DFT results

gas-phase dissociative ionization e⁻ + HfF(NMe2)3 → HfF(NMe2)2 + NMe2⁺ + 2 e⁻ by ωB97M-V//ωB97X-D3(BJ) (remark: not checked against measurements; a ground state's spin is unsure; the ion is taken intact, though it has a lower isomer) -> thermochemical threshold at 0 K 12.94 eV
electron-attachment-induced cleavage of vapor-phase CoOCl2 into neutral CoOCl and the atomic chlorine anion by r2SCAN-D4//ωB97X-D3(BJ) (remark: not checked against measurements; the double hybrid and the other functionals disagree) -> thermochemical threshold at 0 K -1.14 eV
dissociative electron attachment to gas-phase In(NH2) giving In⁻ + NH2 by B2GP-PLYP-D3(BJ)//ωB97X-D3(BJ) (remark: not checked against measurements; an atom's spin-orbit lowering may be too small) -> thermochemical threshold at 0 K 2.83 eV
the gas-phase dissociative ionization e⁻ + Si(vinyl)Cl → SiCl + C2H3⁺ + 2 e⁻ by PBE0-D3(BJ)//ωB97X-D3(BJ) (remark: not checked against measurements) -> thermochemical threshold at 0 K 12.20 eV
gas-phase dissociative electron attachment e⁻ + Pt(MeCp)Me3 → Pt(MeCp)Me2 + CH3⁻ by ωB97M-V//ωB97X-D3(BJ) (remark: not checked against measurements) -> thermochemical threshold at 0 K 2.16 eV
the gas-phase dissociative electron attachment e⁻ + GaH3(thf) → GaH2(thf)⁻ (as loosely held pieces) + H, thf: tetrahydrofuran by CCSD(T)//ωB97X-D3(BJ) (remark: not checked against measurements) -> thermochemical threshold at 0 K 2.68 eV
gas-phase dissociative electron attachment e⁻ + SbMe2(NCO) → SbMe2⁻ + NCO by ωB97M-V//ωB97X-D3(BJ) (remark: not checked against measurements) -> thermochemical threshold at 0 K 2.65 eV
the gas-phase dissociative electron attachment e⁻ + BiI2 → BiI⁻ + I by CCSD(T)//ωB97X-D3(BJ) (remark: not checked against measurements; a ground state's spin is unsure) -> thermochemical threshold at 0 K -0.20 eV
gas-phase dissociative electron attachment e⁻ + Al(vinyl)Cl2 → AlCl2 + C2H3⁻ by r2SCAN-D4//ωB97X-D3(BJ) (remark: not checked against measurements) -> thermochemical threshold at 0 K 3.16 eV
gas-phase dissociative ionization e⁻ + MoO2EtCl → MoO2Cl⁺ + C2H5 + 2 e⁻ by B2GP-PLYP-D3(BJ)//ωB97X-D3(BJ) (remark: not checked against measurements) -> thermochemical threshold at 0 K 12.03 eV
the gas-phase ion-pair formation e⁻ + MoCl5(OMe2) → MoCl4(OMe2)⁺ + Cl⁻ + e⁻ by B2GP-PLYP-D3(BJ)//ωB97X-D3(BJ) (remark: not checked against measurements) -> thermochemical threshold at 0 K 6.42 eV
appearance of H⁺ from gaseous HfH2F2 under electron impact (co-products: HfHF2 + 2 e⁻) by CCSD(T)//ωB97X-D3(BJ) (remark: not checked against measurements) -> thermochemical threshold at 0 K 17.03 eV
electron-attachment-induced cleavage of vapor-phase BCl(NH3) into neutral B(NH3) and the atomic chlorine anion by ωB97M-V//ωB97X-D3(BJ) (remark: not checked against measurements) -> thermochemical threshold at 0 K 1.42 eV
gas-phase EI fragmentation pathway Pt(OH)2 + e⁻ → [Pt(OH)]⁺ + OH + 2e⁻ by PBE0-D3(BJ)//ωB97X-D3(BJ) (remark: not checked against measurements; a ground state's spin is unsure) -> thermochemical threshold at 0 K 12.65 eV
gas-phase ion-pair formation e⁻ + HfCl3(NHMe) → HfCl3⁻ + NHMe⁺ (rearranged) + e⁻ by PBE0-D3(BJ)//ωB97X-D3(BJ) (remark: not checked against measurements) -> thermochemical threshold at 0 K 9.20 eV
the gas-phase dissociative electron attachment e⁻ + SeMe(NHMe) → Se(NHMe) + CH3⁻ by B2GP-PLYP-D3(BJ)//ωB97X-D3(BJ) (remark: not checked against measurements) -> thermochemical threshold at 0 K 2.23 eV